Calculated properties

Ge6H12N3OP [R3m]; rVV10 (remark: without LO-TO splitting); ω_max(Γ) 2101 cm^-1
Ag-Au-Ni-In compound AgAuNiIn [P3m1]; hybrid DFT (HSE06) (remark: without LO-TO splitting); ω_max(Γ) 231 cm^-1
In₃Ga₅P₇Sb [Pm]; PET-OMat-S (machine-learned potential) (remark: without LO-TO splitting); ω_max(Γ) 360 cm^-1
Ca-Zn-Bi compound CaZn₂Bi₂ [P3̄m1]; DFT (r2SCAN) (remark: without LO-TO splitting); ω_max(Γ) 175 cm^-1
Ge3Si [P21/m], -2% biaxial strain in the (001) plane; DFT (PBEsol) (remark: without LO-TO splitting); ω_max(Γ) 482 cm^-1
Rh-Co-Pt compound RhCo₆Pt [P6̄m2]; MACE-MPA-0 (machine-learned potential) (remark: without LO-TO splitting); ω_max(Γ) 239 cm^-1
CCl₃F₃Si [C2/m], at 6 GPa; r2SCAN+D3(BJ) (remark: without LO-TO splitting); ω_max(Γ) 1234 cm^-1
Ta-Fe compound Ta₇Fe [Im3̄m]; DFT (PBEsol) (remark: without LO-TO splitting); ω_max(Γ) 189 cm^-1
Y-Ru-Zn compound YRu₂Zn₃ [P6/mmm]; hybrid DFT (HSE06) (remark: without LO-TO splitting); ω_max(Γ) 279 cm^-1
Zr2MnSi2 [C2/m]; MACE-MPA-0 (machine-learned potential) (remark: without LO-TO splitting); ω_max(Γ) 404 cm^-1
Si2HCl5 [P21/c], at 0.5 GPa; r2SCAN+D3(BJ) (remark: without LO-TO splitting); ω_max(Γ) 2288 cm^-1
RbNaPb2Sb2 [P3m1]; DFT (PBEsol) (remark: without LO-TO splitting); ω_max(Γ) 147 cm^-1
AlB2-type hafnium diboride [P6/mmm], +2% [0001] uniaxial strain; DFT (r2SCAN) (remark: without LO-TO splitting); ω_max(Γ) 827 cm^-1
copper molybdenum oxide (Cu₂Mo₂O₇) [P1̄]; DFT (PBEsol) (remark: without LO-TO splitting); ω_max(Γ) 924 cm^-1
Sn₂Ge₂C₃ [R3m]; PET-OMAD-S (machine-learned potential) (remark: without LO-TO splitting); ω_max(Γ) 1073 cm^-1
KPuCO5 [P63/mmc]; MACE-MPA-0 (machine-learned potential) (remark: without LO-TO splitting); ω_max(Γ) 1448 cm^-1